Computed values

Within r²SCAN+rVV10, the (111) surface of Gd2Hf2O7 (Fd-3m) (remark: may be polar) is found to have a surface energy γ of 1.81 J/m2.

The (112) surface of TaCo2B4 (Immm) (no spin) was studied in r²SCAN, where its surface energy γ equals 2.54 J/m2.

Sr8BiAl11O24Se2 (P-4, No. 81) was studied in HSE, where its net magnetization equals 0.00 Bohr magnetons per atom.

NdOs2GeC (Cmcm) was studied in r²SCAN (remark: 4f moments left out), where its net magnetization equals 0.00 Bohr magnetons per atom.

Within r²SCAN, the (100) surface of La3AsS3 (P2_13, No. 198) (remark: on (100), with the saddle 0.34 eV below the gas) is found to have a kinetic barrier to dissociative adsorption of NH3 gas with the r2SCAN meta-GGA of 0.00 eV.

Within r²SCAN+U, Li5Mn6O12 (P1, No. 1) is found to have a highest magnetic moment on any atom of 3.30 μ_B, a magnetization of 0.00 T and an energy by which FM order is favored over the best competing order of -42 meV per magnetic atom.

Within r²SCAN, the (321) surface of Sc3Cu3Sb4 (I-43d, No. 220) (remark: may be polar) is found to have a surface energy γ of 1.02 J/m2.

CsYGeS4 (P2_1, No. 4) was studied in r²SCAN, where its modulus of elasticity in shear equals 14 GPa and its modulus of elasticity in tension equals 36 GPa.